Computed values

crystal & space group & method & result \\
\hline
MnFeRhSi & F-43m & r²SCAN & N_3d(EF) of Mn in states/(eV·Mn atom) 0.29; N_3d(EF) of Fe in states/(eV·Fe atom) 0.61; N_4d(EF) of Rh in states/(eV·Rh atom) 0.29; N_3p(EF) of Si in states/(eV·Si atom) 0.15 \\
InGa3Sn3 & R-3, rhombohedral & r²SCAN & N_5s(EF) of In in states/(eV·In atom) 0.082; N_5p(EF) of In in states/(eV·In atom) 0.28; N_4s(EF) of Ga in states/(eV·Ga atom) 0.068; N_4p(EF) of Ga in states/(eV·Ga atom) 0.30; N_5s(EF) of Sn in states/(eV·Sn atom) 0.091; N_5p(EF) of Sn in states/(eV·Sn atom) 0.38 \\
Sc3FeRu2 & P4/mmm, tetragonal & r²SCAN & N_3d(EF) of Sc in states/(eV·Sc atom) 0.42; N_3d(EF) of Fe in states/(eV·Fe atom) 0.95; N_4d(EF) of Ru in states/(eV·Ru atom) 0.28 \\
BaIrZn2Sn & P4/mmm, tetragonal & r²SCAN & N_5d(EF) of Ba in states/(eV·Ba atom) 1.23; N_5d(EF) of Ir in states/(eV·Ir atom) 0.67; N_3d(EF) of Zn in states/(eV·Zn atom) 0.007; N_5s(EF) of Sn in states/(eV·Sn atom) 0.017; N_5p(EF) of Sn in states/(eV·Sn atom) 0.57 \\